Simulation summary

We ran r2SCAN shifted to the HSE06 gap on Li$_{3}$Ca$_{2}$PaS$_{6}$ in C2/m and found that its refractive index n for 589 nm light polarised normal to (001) is 2.33, its b-axis refractive index at 589 nm is 2.36 and its refractive index at 589 nm for light polarized along a is 2.36.

When AuO in P2$_{1}$/c is calculated with r2SCAN shifted to the HSE06 gap, the b-axis refractive index at 589 nm is 3.47, the refractive index at 589 nm for light polarized nearly perpendicular to the ab plane is 3.57 and the principal refractive index at 589 nm (9° from a) is 3.98.